r2SCAN meta-GGA predicts that Ca2LaSbO6 (space group #7) has an elastic tensor component C44 of 72.7 GPa, an elastic tensor component C55 of 61.1 GPa, an elastic tensor component C66 of 71.2 GPa, an elastic tensor component C15 of -0.6 GPa, an elastic tensor component C25 of -15.3 GPa and an elastic tensor component C35 of 16.4 GPa.

r2SCAN+rVV10 gives C16H23N3O6 (space group #1) an elastic tensor component C11 of 26.9 GPa, an elastic tensor component C12 of 10.9 GPa, an elastic tensor component C13 of 13.1 GPa, an elastic tensor component C22 of 18.7 GPa, an elastic tensor component C23 of 9.1 GPa and an elastic tensor component C33 of 20.8 GPa.